## ruthenium dioxide [#205], substitutional Bi impurity at the Ru site (Bi_Ru), substitution level 1/8
DFT-r2SCAN results
density of states N(E) averaged over approximately EF ± 0.4 eV: 0.561 states/eV per atom

## PtNiAl3 [#156]
DFT-PBEsol results
density of states N(E) averaged over approximately EF ± 0.4 eV: 0.239 states/eV per atom

## LaNi4Cu [#216]
HSEsol results
density of states N(E) averaged over approximately EF ± 0.4 eV: 0.560 states/eV per atom

## Nb5Ir7 [#25], substitutional Ta impurity at the Nb site (Ta_Nb) (site 2 of 3), 10% Ta substitution
HISS+SOC results
density of states N(E) averaged over approximately EF ± 0.4 eV: 0.609 states/eV per atom

## RhCoZnGa [#216]
r2SCAN+SOC results
density of states N(E) averaged over approximately EF ± 0.4 eV: 0.485 states/eV per atom

## Sc5Sn3 [#193], neutral interstitial H atom (H_i), 32-atom host supercell
OFR2 results
density of states N(E) averaged over approximately EF ± 0.4 eV: 0.690 states/eV per atom

## ZrTiMoIr [F-43m], neutral H interstitial, 32-atom cell
DFT-r2SCAN results
density of states N(E) averaged over approximately EF ± 0.4 eV: 0.674 states/eV per atom

## MgRh2Pt [#123], substitutional Cd impurity at the Mg site (Cd_Mg), substitution level 1/8
mBEEF results
density of states N(E) averaged over approximately EF ± 0.4 eV: 0.758 states/eV per atom

## Pd2Ag7 [P-31m], Mg substituting for Ag (next to 10 Ag and 2 Pd), 1 in 21
DFT-PBEsol results
remark: doubtful
density of states N(E) averaged over approximately EF ± 0.4 eV: 0.382 states/eV per atom

## TaNiPdAu [#22]
DFT-r2SCAN results
density of states N(E) averaged over approximately EF ± 0.4 eV: 0.651 states/eV per atom
Hill-averaged shear modulus GH: 63.22 GPa
VRH Young's modulus: 173.3 GPa
excess enthalpy over a mechanical mixture of I4/mmm TaPd2Au and I4/mmm TaNi2Au: 37.58 meV/atom
Poisson's ratio νH in the Hill approximation: 0.371
polycrystalline longitudinal sound velocity: 4.501 km/s

## Ti2PtAl3 [Cmmm], neutral Pt vacancy, 36-atom cell
DFT-r2SCAN results
density of states N(E) averaged over approximately EF ± 0.4 eV: 0.629 states/eV per atom

## Ti3Ir2Zn3 [#189]
mBEEF results
density of states N(E) averaged over approximately EF ± 0.4 eV: 0.607 states/eV per atom

## Fe2P-type Pt2Ge [#189]
optPBE-vdW results
density of states N(E) averaged over approximately EF ± 0.4 eV: 0.262 states/eV per atom

## Nb3AsTe3 [#176], substitutional I impurity at the Te site (I_Te), substitution level 1/18
r2SCAN+SOC results
density of states N(E) averaged over approximately EF ± 0.4 eV: 0.417 states/eV per atom

## Rh3InPbS2 [#166], neutral missing Pb atom (v_Pb), 28-atom host supercell
AM05 results
density of states N(E) averaged over approximately EF ± 0.4 eV: 0.493 states/eV per atom

## CoCuSn2 [#187], neutral missing Sn atom (v_Sn) (next to 6 Co), 32-atom host supercell
r2SCAN+rVV10 results
density of states N(E) averaged over approximately EF ± 0.4 eV: 0.671 states/eV per atom